When CoCr4MgO8 (space group I-4m2, tetragonal) is calculated with DFT-HSE06, the computed E_g^dir is 4.47 eV. We ran DFT-r2SCAN on AlCu2Zr (space group P63/mmc, hexagonal) and found that its compression modulus is 139 GPa. When PtS2 (platinum(IV) sulfide) (space group R-3m, rhombohedral) is calculated with r2SCAN + spin-orbit coupling, the spin-orbit-induced spin splitting in the valence band is 0.00 meV, the linear-in-k valence-band spin-splitting parameter is 0.00 eV Å, the conduction-electron spin splitting is 0.00 meV and the conduction-band spin-splitting coefficient α is 0.00 eV Å. When CrSbS2 (space group P21/m) is calculated with DFT-r2SCAN, the volume dependence of the magnetic moment, ∂ln m/∂ln V is 0.40 and the B is 61.4 GPa.